First-principles data

HSE06 run on rhombohedral LaAlO3 [R-3c], Si on Al's site next to Sr on La's site (remark: shallow levels aren't counted) finished: upper limit of the stable charge-state range = 1 e, lowest stable charge state = 0 e
r²SCAN + spin-orbit coupling run on MnKAs [P4/nmm] finished: orbital moment per Mn atom (M ∥ c) = 0.017 μB, orbital moment of Mn for a-axis magnetisation = 0.013 μB
r²SCAN + spin-orbit coupling run on RhCrCaP2 [I-4m2] finished: orbital moment per Cr atom for M ∥ [1 0 0.37] = 0.000 μB, orbital moment per Cr atom for M ∥ [1 0 −0.45] = -0.003 μB
r2SCAN run on AuPd2Sc [Pmmn] finished: Au-site Vzz = 14.5 ×10²¹ V/m², quadrupole asymmetry parameter for gold = 0.14, unsigned quadrupole coupling constant (QCC) of Au = 192 MHz, highest zero-field quadrupole resonance frequency of the Au nuclei = 96.3 MHz
r²SCAN + spin-orbit coupling run on CoMnCaGe2 [I-4m2] finished: orbital moment per Mn atom (M ∥ c) = 0.015 μB, orbital moment of Mn for a-axis magnetisation = 0.014 μB
HSE06 run on amorphous InGaZnO4, Ni substituting for Ga (remark: this method missed its lab check; a learned potential made the glass; only 2 of 6 sites gave a value) finished: site-to-site standard deviation of the vertical transition level (0 → +1) relative to the valence band maximum = 0.07 eV
r²SCAN+rVV10 run on RhBa4S [C2/m] finished: plasma frequency ωp = 1.51 eV, square root of the mean-square Fermi velocity = 2.77 ×10⁵ m/s, resistivity–mean free path product (ρλ) = 64.2 ×10⁻¹⁶ Ω m², smallest principal plasma frequency = 0.99 eV, ħω_p (max) = 2.13 eV, ρλ along the most favorable axis = 35.8 ×10⁻¹⁶ Ω m²
HSE06 run on ScAlO3 perovskite [Pnma], interstitial Sc (remark: further charges may be stable) finished: (2+/3+) CTL above the VBM = 4.70 eV, (2+/3+) CTL below the CBM = 1.87 eV, (1+/2+) CTL above the VBM = 5.39 eV, (1+/2+) CTL below the CBM = 1.18 eV
r²SCAN shifted to the HSE06 gap run on CuRuO5As [P-1] finished: calculated E_onset − Eg = 0.20 eV, direct-transition absorption onset at α = 10 × 10⁴ cm⁻¹ = 1.68 eV, direct contribution to the absorption coefficient at 589 nm = 37 per μm, ideal solar cell efficiency η (thickness L = 0.5 μm, direct absorption) = 25.8 %
r2SCAN run on Y2SrSi3O10 [P-1], neutral vacant Y site, Y-rich chemical potentials, position 2i, (x, y, z) = (0.36, 0.75, 0.99) finished: defect formation enthalpy ΔHf = 15.12 eV
r²SCAN with HSE06 band edges run on m-HfO2, C substitutional on Hf, in the growth regime where the defect forms most readily finished: ΔHf (EF = E_VBM + Eg/2) = 2.18 eV
r²SCAN + spin-orbit coupling run on Co3Fe [Immm] finished: orbital moment of Fe for a-axis magnetisation = 0.054 μB, μ_orb of Fe (spins ∥ b) = 0.053 μB